DFT results

At the DFT (LDA) level, MnNiP (P-62m) shows a density of states N(E) averaged over approximately E<sub>F</sub> ± 0.2 eV of 0.658 states/eV per atom, a spin polarization near E<sub>F</sub> of -55.36 % and a highest spin magnetic moment among all atomic sites of 2.096 μ_B. At the PBE+D4 level, c-boron nitride (+1% (001) biaxial strain) shows a lowest zone-center optical phonon frequency (negative if imaginary) of 1024 cm⁻¹ and a direction-averaged optical dielectric constant of 4.616. In the lab, unstrained BN (cubic, F-43m) shows an electronic permittivity of 4.5 (300 K). According to DFT-PBE, Mg<sub>2</sub>Li (P6<sub>3</sub>/mmc) (remark: doubtful) has a density of states N(E) averaged over approximately E<sub>F</sub> ± 0.2 eV of 0.383 states/eV per atom. According to DFT-r2SCAN, HfGeO<sub>4</sub> (hafnium germanate) (P-4m2) (at 4 GPa) has a m<sub>e</sub>* of 0.28 m_0. According to AM05, PdNi2 (Immm) (-0.75% uniaxial strain along [001]) has a density of states N(E) averaged over approximately E<sub>F</sub> ± 0.2 eV of 1.740 states/eV per atom, a mean Fermi speed of 2.309 10⁵ m/s, a spin polarization near E<sub>F</sub> of -82.07 % and a highest spin magnetic moment among all atomic sites of 0.746 μ_B. At the DFT-PBEsol level, SiWO<sub>5</sub> (I4mm) (at 8 GPa) (remark: doubtful) shows a direction-averaged hole mass m<sub>h</sub> (harmonic mean) of 1.309 m_0. According to DFT-PBEsol, HgZnS<sub>2</sub> (P-4m2) (under uniaxial strain of +1.5% in the [100] direction) has a c-axis lattice parameter of 5.630 angstrom, a density ρ of 6.173 g/cm3, an average nearest-neighbor distance of 2.389 angstrom, a minimum distance from S to its nearest neighbors of 2.338 angstrom, a maximum distance from S to its first-shell neighbors of 2.535 angstrom and a mean ε<sub>trans</sub> of -0.495 %. According to DFT-PBE, Sn<sub>3</sub>GeO<sub>8</sub> (P2) (under uniaxial strain of +1% in the [010] direction) has a strain energy E<sub>s</sub> of 0.600 meV atom⁻¹ and a uniaxial normal stress (compression negative) of 1.565 GPa.